formula, case, theory, remark, nuclear quadrupole coupling constant C_Q of ⁶⁷Zn [MHz], EFG asymmetry parameter η
underdense amorphous InGaZnO₄ of density 4.75 g/cm³, "Zn atom (bonded to 3 O; 3.06 Å from the defect) at an O vacancy holding one H (charge -1; as H on metal; the missing O was bonded to 1 In and 2 Ga; nearest metals Ga at 1.6 Å, Ga at 1.8 Å, In at 2.3 Å, Zn at 3.2 Å and Zn at 3.2 Å)", DFT-r2SCAN, "such values missed their lab check; a learned potential made the glass; metals trap two of the electrons, and in HSE06 such forms are almost never as stable as charge +1", 48.0, 0.28